First-principles data

Compound; Symmetry; System; Theory; Remark; Result
threefold-coordinated Si atom with one dangling bond and three O neighbours, near the interface between SiO2 and Si0.75Ge0.25(001) strained to the Si lattice; -; 3.6 Å into the amorphous SiO2 from interface 2, total charge 0, reaction: Si• + HCl → Si-Cl + H; HISS; "one path at one site in one model; an end point may not be fully relaxed; not checked against measurements"; energy of the separated products relative to the separated reactants -0.46 eV
amorphous In-Zn-O with In:Zn = 1:5; -; "Zn atom (bonded to 4 O; 3.86 Å from the defect) at an O vacancy (charge +2; the missing O was bonded to 4 Zn; nearest metals Zn at 1.9 Å, Zn at 2.0 Å, Zn at 2.1 Å, Zn at 2.9 Å and Zn at 3.3 Å)"; r2SCAN meta-GGA; "not checked against measurements; a learned potential made the glass; without the cell's charged background, about 0.2 eV higher per unit of positive charge; with the core hole its sign may differ"; "initial-state Zn 1s core-level binding energy shift relative to the Zn average in the defect-free film 0.14 eV; Zn 1s binding energy shift in the initial-state approximation, relative to the same atom without the defect 0.31 eV"
gaseous NbF5(py)⁻; -; doublet, anion of: pentafluoro(pyridine)niobium; ωB97X-D3(BJ); -; "highest F Hirshfeld spin population 0.05; Hirshfeld spin population of the py ligand 0.03"
amorphous In-Ga-Zn oxide (In:Ga:Zn = 3:2:1); -; "Ga atom (bonded to 5 O; 3.97 Å from the defect) at interstitial H (charge +1; as a hydroxyl; nearest metals Ga at 2.4 Å, In at 2.5 Å, In at 2.8 Å, In at 2.9 Å and In at 3.0 Å)"; HSE06 on r2SCAN geometries; "such values missed their lab check; a learned potential made the glass"; C_Q(⁷¹Ga) 16.4 MHz
LaAlO3 glass; -; reaction La-O + CH3OH → La-OCH3 + H-O of one molecule with one La-O bond, one representative 2.68 Å La–O bond, attacked La bonded to 6 O, leaving O bonded to 1 Al and 3 La at 92°, 100° and 141° to the bond, molecule beside it, before reaction; r2SCAN+rVV10; "a learned potential made the glass; other bonds change too"; "Bader effective charge of the La being attacked 2.18 e; Bader charge on the leaving O atom -1.50 e; Bader charge q of the O from the incoming molecule -1.26 e; q_Bader(transferred H) 0.63 e"
monoclinic ZrO2; P21/c; N on O's site next to Ti on Zr's site, in its lowest form at each charge; DD-r2SCAN; "the supercell may bias an open shell's anisotropy; not checked against measurements"; "lowest eigenvalue of the elastic dipole tensor in charge state +2, with the Fermi level at the VBM (positive for lattice expansion) -7.5 eV; middle of the three eigenvalues of the elastic dipole P, charge state q = +2, Fermi level pinned at the VBM, P > 0 for expansion -5.7 eV; P1 in the +2 charge state for EF = Ev (elastic dipole principal values ordered P1 ≥ P2 ≥ P3, positive for dilatation of the crystal) 0.8 eV"
cadmium selenide; F-43m; (110) cleavage, cleavage across an interplanar gap of 2.17 Å, exposing Cd and Se atoms on each side; r2SCAN meta-GGA; on a k-mesh that may miss the band edges; "computed band gap at a rigid opening of 1.4 Å 0.92 eV; computed band gap at a rigid opening of 1.9 Å 0.94 eV; computed band gap at a rigid opening of 2.6 Å 0.98 eV; computed band gap at a rigid opening of 3.6 Å 1.03 eV"
Si3N4 (amorphous, surface NH2: 4.3 nm⁻², surface NH: 4.3 nm⁻²); -; etch step (*N)2(*NH)Si(NH2) + HF(g) + H2O(g) → (*N)2(*NH)SiF + H2O(g) + NH3(g) (HF replacing NH2, with H2O as the proton's relay), Si center with Si-N distances of 1.71, 1.71, 1.81 and 1.85 Å before reaction, 1.71 Å bond cleaved, 1.16 nm² simulation cell; HSE06-D3(BJ)//r2SCAN+rVV10; "r2SCAN+rVV10 missed its lab check on barriers; a higher saddle may lie on the way; its edge-sharing tetrahedra may be unusually reactive; one patch of a glass that a learned potential made; one site of one small amorphous model; the saddle covers only part of the step; the surface is metastable, as it has a lower form"; "energy barrier from the adsorbed reactants to the transition state 1.33 eV; transition-state energy minus the sum of the isolated reactant energies -0.36 eV; reverse barrier from the adsorbed products 1.50 eV"
rutile SnO2; P42/mnm; Ga on Sn's site next to In on Sn's site, charge -1, spin 1/2, about Cs symmetry, nucleus: Sn with 6 O at 2.01 to 2.16 Å, 2.16 Å from the atom with the most spin; HSE06 hybrid DFT; -; "Voronoi atomic spin population ρ -0.006 electrons; atomic s spin population ρs (PAW sphere) -0.004 electrons; PAW-sphere p spin population of the atom -0.007 electrons; Nd↑ − Nd↓ in the atom's PAW sphere -0.002 electrons; f-orbital spin population in the atom's PAW sphere 0.001 electrons"
H-terminated 4H-SiC(0001) (one H per surface Si atom); -; "band of the rock of CH3 bonded to N (mixed with the antisymmetric N-C stretch of CH3 bonded to N; the 2nd highest in wavenumber of 3 such; 4 modes per cell) at the reacting site after the step Si-H* + Hf(NMe2)4 → Si-Hf(NMe2)3* + HNMe2, cell area 1.0 nm²"; DFT (PBEsol); "not checked against measurements; the product may have lower forms; rough, from few k-points"; infrared intensity per cell, sum of the two in-plane polarizations 3.4 km/mol
Cl on O's site in amorphous InGaZnO4 (cooled at 270 K/ps); -; at an O site originally bonded to Ga at 1.84 Å, Zn at 2.05 Å, In at 2.14 Å, Zn at 2.18 Å, Fermi level at the conduction band minimum, against ½Cl2 and ½O2; DD-PBE0; "a learned potential made the glass; not checked against measurements; one site in one model; includes a lasting rearrangement of the glass"; defect formation energy E^f[X^q] for q = +1 2.58 eV
monoclinic HfO2(001) hydroxylated to 7.6 bridged OH groups/nm²; -; "surface O atom (bonded to H and 2 Hf; donating an H bond to O; 0.3 Å below the adsorbate-free surface's top heavy atom) beside reacted HBr (split into Br (on Hf) and H (on O)), surface coverage 0.95 nm⁻²"; PBEsol ΔSCF on r2SCAN+rVV10 geometries; "its lab check passed, but had no case like this; other products may be lower"; "O 1s core-level binding energy (CLBE, from the surface's pre-adsorption vacuum level, aligned to one measured peak) 536.25 eV; O 1s binding energy shift relative to the substrate peak 0.84 eV"